Formula	Space group	expt.	Functional	Result
Ta6HfCu3O19	P6_3/m	-	r²SCAN	mass density 8.49 g cm⁻³; decomposition energy (negative if stable) 33 meV atom⁻¹; cohesive energy (E_coh) 6.83 eV/atom; Fermi-level density of states 0.17 per eV per atom
IrMnLiSb	F-43m	-	r²SCAN	mass density 10.14 g cm⁻³; decomposition energy (negative if stable) 86 meV atom⁻¹; cohesive energy (E_coh) 4.07 eV/atom; Fermi-level density of states 0.22 per eV per atom
CuMoO4-III	P-1	-	r²SCAN+U	mass density 5.56 g cm⁻³; decomposition energy (negative if stable) -9 meV atom⁻¹
Hg7EuP16	P-6m2	-	r²SCAN+rVV10	mass density 6.59 g cm⁻³; decomposition energy (negative if stable) 108 meV atom⁻¹; cohesive energy (E_coh) 2.72 eV/atom; Fermi-level density of states 0.33 per eV per atom
Li2Bi2GaO10H5	P1	-	r²SCAN+D4	mass density 5.50 g cm⁻³; decomposition energy (negative if stable) 39 meV atom⁻¹
BiAuCl4	P4122	-	r²SCAN	mass density 4.30 g cm⁻³; decomposition energy (negative if stable) 61 meV atom⁻¹; cohesive energy (E_coh) 2.60 eV/atom
Pt3W	C2/m	-	r²SCAN	mass density 20.96 g cm⁻³; decomposition energy (negative if stable) -5 meV atom⁻¹; cohesive energy (E_coh) 6.56 eV/atom; Fermi-level density of states 0.45 per eV per atom
Ba2Rb2Te3	P2_13	-	r²SCAN+rVV10	mass density 4.79 g cm⁻³; cohesive energy (E_coh) 3.64 eV/atom
Ta15AuAg16O48	R-3	-	r²SCANh	mass density 9.34 g cm⁻³; decomposition energy (negative if stable) 30 meV atom⁻¹
EuO (europium(II) oxide)	Fm-3m	density = 8.16 g/cm³ (cubic, theoretical density)	r²SCAN	mass density 8.72 g cm⁻³; cohesive energy (E_coh) 5.57 eV/atom; Fermi-level density of states 0.52 per eV per atom
BaZnO2 (barium zincate)	P3_121	-	r²SCAN	mass density 5.79 g cm⁻³; decomposition energy (negative if stable) -11 meV atom⁻¹; cohesive energy (E_coh) 4.54 eV/atom
NdBCSe	Cmce	-	r²SCAN+rVV10	mass density 6.51 g cm⁻³
GaTaSb	P4/nmm	-	GGA-PBEsol	mass density 11.01 g cm⁻³; decomposition energy (negative if stable) 40 meV atom⁻¹; Fermi-level density of states 0.41 per eV per atom
In4Au11AgPd20Ti4	P-1	-	r²SCAN	mass density 13.06 g cm⁻³; decomposition energy (negative if stable) 28 meV atom⁻¹; cohesive energy (E_coh) 4.21 eV/atom; Fermi-level density of states 0.24 per eV per atom
SrBaSiO4	P2_1/c	-	r²SCAN	mass density 5.09 g cm⁻³; decomposition energy (negative if stable) -13 meV atom⁻¹; cohesive energy (E_coh) 6.13 eV/atom
TaAlRbO3F3	Ima2	-	r²SCAN	mass density 5.12 g cm⁻³; decomposition energy (negative if stable) 8 meV atom⁻¹; cohesive energy (E_coh) 5.95 eV/atom